With DFT-PBE, we obtain for a (010) slab of orthorhombic Ta5WC6 (tantalum tungsten carbide) in Cmmm (13.4 Å thin film) an average distance from each atom to its closest neighbor of 2.172 Å, a height difference between the highest and lowest nuclei in the film of 11.35 Å and a minimum nearest-neighbour distance of 2.069 Å.